{"compound": "Cr0.5Mo0.5", "space_group": "Im-3m", "system": "configurationally random alloy", "method": "r2SCAN meta-GGA", "E_form [eV/atom]": 0.12}
{"compound": "C1 N4 Ti8 (01-12) surface", "space_group": "R-3m", "system": "terminated by Ti4CN2 over Ti4N2", "method": "r2SCAN meta-GGA", "workfunction [eV]": 3.48}
{"compound": "Co1 Pd8 (100) surface", "space_group": "I4/mmm", "system": "terminated by a half layer of CoPd2 over 3 Pd", "method": "r2SCAN meta-GGA", "local magnetic moment of the topmost Co atoms [Bohr magnetons]": 2.41, "local magnetic moment of the topmost Pd atoms [Bohr magnetons]": 0.31}
{"compound": "Ni3 Pd2 (10-11) surface", "space_group": "R-3m", "system": "terminated by a half layer of Ni over Pd, Ni and Ni", "method": "r2SCAN meta-GGA", "surface energy per unit area [J/m^2]": 1.78}
{"compound": "ε-indium sulfide", "system": "phosphorus-on-sulfur substitution, in the growth that favours it most", "method": "r2SCAN with HSE06 band edges", "remark": "further charges may be stable", "formation energy at the VBM for charge state +3 [eV]": -1.98, "formation energy at the VBM for charge state +1 [eV]": -0.02, "formation energy at the VBM for charge state -1 [eV]": 2.52}
{"compound": "Sr2ZnSbP", "space_group": "P21/m", "system": "Li on Sr's site, site 2e at 0.19 0.25 0.4, in the growth that favours it most", "method": "r2SCAN+rVV10 with HSE06 band edges", "defect formation enthalpy with the Fermi energy at midgap [eV]": 1.11}
{"compound": "NdB3O6", "space_group": "C2/c", "system": "C on O's site, site 8f at 0.1 0.31 0.99", "method": "r2SCAN with HSE06 band edges", "remark": "further charges may be stable", "no. of unpaired electrons for defect charge +4": 0.00, "no. of unpaired electrons for defect charge +2": 0.00, "no. of unpaired electrons for defect charge +1": 1, "no. of unpaired electrons for defect charge 0": 0.00, "no. of unpaired electrons for defect charge -1": 1, "no. of unpaired electrons for defect charge -2": 0.00}
{"compound": "HfO2", "space_group": "Pca21", "system": "F on O's site next to Sr on Hf's site", "method": "HSE06 hybrid DFT", "remark": "shallow levels aren't counted", "minimum stable charge [e]": -3}
{"compound": "F6 In2 Zr1 (001) surface", "space_group": "C2/m", "system": "terminated by In over 2 F", "method": "r2SCAN+rVV10", "perpendicular relaxation of the outermost indium atoms away from the slab's central plane [Å]": 0.02}
{"compound": "Ba3HfSn2O9", "space_group": "P-3m1", "system": "(01-12) surface, ending in half a plane of O over BaSnO, 2 O and BaHfO, from the bulk band edges", "method": "r2SCAN meta-GGA", "ionization energy [eV]": 6.00}
{"compound": "O12 Y4 Zr3", "space_group": "P-1", "system": "cobalt-on-zirconium substitution, site 1a at 0 0 0", "method": "r2SCAN with HSE06 band edges", "remark": "further charges may be stable", "no. of unpaired electrons for defect charge +2": 3, "no. of unpaired electrons for defect charge -2": 3, "no. of unpaired electrons for defect charge -3": 2}
{"compound": "ordered SiSe1.5S0.5", "space_group": "Cm", "system": "selenium on the sulfur site, in the growth that favours it most", "method": "r2SCAN+rVV10 with HSE06 band edges", "defect formation enthalpy with the Fermi energy at midgap [eV]": -0.02}
{"compound": "Cl4 Er1 H2 Pr1", "space_group": "P-6m2", "system": "missing erbium atom, in equilibrium with the phases into which the crystal would decompose", "method": "r2SCAN+rVV10 with HSE06 band edges", "remark": "further charges may be stable", "defect formation enthalpy with the Fermi energy at midgap [eV]": 4.58}
{"compound": "Ir2 Mg3 Pd1 Y3 (11-20) surface", "space_group": "P-62m", "system": "terminated by 2 Mg over Ir2Pd and, on the other side, terminated by Mg over 2 Y", "method": "r2SCAN meta-GGA", "average surface formation energy [J/m^2]": 1.16, "isotropic part of the mean tensile surface stress [N/m]": 1.8}
{"compound": "Mg3 Ni1 Sc4 (100) surface", "space_group": "P4/mmm", "system": "terminated by a half layer of Sc over Mg3Ni", "method": "r2SCAN meta-GGA", "workfunction [eV]": 3.20}
{"compound": "hafnium disulfide (HfS2)", "space_group": "Fd-3m", "system": "(111) facet, terminated by a half layer of Hf over 4 S, from the bulk band edges", "method": "r2SCAN meta-GGA", "electron affinity [eV]": 3.84}
{"compound": "As4 Be1 Mg1 Sn2", "space_group": "I-4", "system": "lithium-on-magnesium substitution", "method": "r2SCAN+rVV10 with HSE06 band edges", "remark": "further charges may be stable", "(0/-) defect level above the top of the valence band [eV]": 0.07, "(0/-) defect level below the bottom of the conduction band [eV]": 1.20}
{"compound": "orthorhombic yttrium fluoride", "system": "interstitial hydrogen (H_i) diffusion, -1 charge state", "method": "r2SCAN meta-GGA", "remark": "this method missed its lab check", "migration energy for three-dimensional diffusion [eV]": 0.44}
{"compound": "tetragonal rutile tin dioxide", "system": "calcium-on-tin substitution", "method": "HSE06 hybrid DFT", "remark": "another spin is within 0.1 eV", "net magnetic moment of the defect with charge +1 [Bohr magnetons]": 3}
{"compound": "antimony trisulfide (Sb2S3)", "space_group": "C2/m", "system": "aluminum-on-antimony substitution, site 4i at 0.25 0 0.68", "method": "r2SCAN+rVV10 with HSE06 band edges", "remark": "further charges may be stable", "zero-phonon transition energy for electron capture by the q = -1 defect [eV]": 1.06, "relaxation energy for electron capture in charge state -1 [eV]": 1.00, "mean energy of the phonons coupled to electron capture by a center of charge -1 [meV]": 16, "lower limit of the Huang-Rhys parameter for electron capture at q = -1": 60.8, "classical electron capture barrier ΔEb (initial charge -1) [eV]": 0.00}
{"compound": "orthorhombic barium orthosilicate", "space_group": "Pnma", "system": "fluorine-on-oxygen substitution, site 4c at 0.19 0.25 0.43, in the growth that favours it most", "method": "r2SCAN with HSE06 band edges", "defect formation enthalpy with the Fermi energy at midgap [eV]": 0.40}
{"compound": "witherite (barium carbonate)", "space_group": "Pnma", "system": "nitrogen-on-oxygen substitution, site 4c at 0.09 0.25 0.6", "method": "r2SCAN with HSE06 band edges", "remark": "further charges may be stable", "ZPL (h⁺ capture at q = -1) [eV]": 3.14, "relaxation energy E_rel (hole capture, initial charge -1) [eV]": 1.20, "⟨ħω⟩ (h⁺ capture, initial q = -1) [meV]": 86, "classical activation energy for non-radiative capture of a hole by the defect with charge -1 [eV]": 0.79, "luminescence peak if a centre of charge -1 captures a hole radiatively [eV]": 1.95, "PL FWHM (300 K, hole capture, initial charge -1) [eV]": 0.78}
{"compound": "ScAl7N8", "space_group": "Cm", "system": "(001) surface, ending in ScAlN2 over Al2N2, from the bulk band edges", "method": "HSE06 hybrid DFT", "ionization energy [eV]": 5.07}
{"compound": "Ga1 O3 Y1 (110) surface", "space_group": "C2/c", "system": "terminated by O over Y, from the bulk band edges", "method": "HSE06 hybrid DFT", "electron affinity [eV]": 2.30}